[PET-OMat-S (machine-learned potential)] Hg1 Mg3 S6 Zn2 (space group P3m1): lowest optical phonon at the zone centre (negative if imaginary) = 27.17 cm⁻¹
[r2SCAN] Bi1 Br5 I1 In1 Rb2 (space group P1): lowest optical phonon at the zone centre (negative if imaginary) = 26.27 cm⁻¹, mean electronic relative permittivity = 4.572, long-wavelength refractive index (mean over directions) = 2.138
[PBEsol] As1 Ca1 Na1 O4 (space group I-4): lowest optical phonon at the zone centre (negative if imaginary) = 113.0 cm⁻¹, mean electronic relative permittivity = 2.486, long-wavelength refractive index (mean over directions) = 1.577, birefringence (extraordinary less ordinary index) = -0.004
[rVV10] Sc2BiSbSe4Te2 (space group Cm): lowest optical phonon at the zone centre (negative if imaginary) = 44.57 cm⁻¹
[PBEsol] S1 Se1 Sn3 Te3 Zn2 (space group Cm), lattice fixed to that of Pb3Zn2SeSTe3: lowest optical phonon at the zone centre (negative if imaginary) = 26.86 cm⁻¹
[r2SCAN] Ag1 O4 P1 Zn1 (space group I-4): lowest optical phonon at the zone centre (negative if imaginary) = 58.49 cm⁻¹, mean lattice thermal conductivity at 300 K = 1.131 W/(m K), lattice thermal conductivity across the c axis at 300 K = 1.208 W/(m K), lattice thermal conductivity along the c axis at 300 K = 0.977 W/(m K), mean lattice thermal conductivity at 300 K with a single isotope of each element = 1.132 W/(m K)
[PET-OMAD-S (machine-learned potential)] Ag2 As1 Cu1 Te4 (space group I-4), under biaxial strain of +2% in the (110) plane: lowest optical phonon at the zone centre (negative if imaginary) = 22.36 cm⁻¹
[PET-OMat-S (machine-learned potential)] Mn5 Mo1 (space group C2/m): lowest optical phonon at the zone centre (negative if imaginary) = 79.88 cm⁻¹
[PBEsol] Na2 O6 Se1 Si1 (space group R3), under biaxial strain of +2.25% in the (11-20) plane, other dimensions fixed: lowest optical phonon at the zone centre (negative if imaginary) = 177.6 cm⁻¹, mean electronic relative permittivity = 3.334, long-wavelength refractive index (mean over directions) = 1.826
[vdW-DF3-opt2] RbKAg2Te2 (space group P-3m1): lowest optical phonon at the zone centre (negative if imaginary) = 38.91 cm⁻¹
[r²SCAN+D3(BJ)-ATM] Rb2Li2ThO4 (space group C2/m), +2.25% biaxial strain in the (010) plane: lowest optical phonon at the zone centre (negative if imaginary) = 40.67 cm⁻¹, mean electronic relative permittivity = 3.185, long-wavelength refractive index (mean over directions) = 1.785
[HISS] Mo2 Nb1 (space group Cmcm): lowest optical phonon at the zone centre (negative if imaginary) = 146.4 cm⁻¹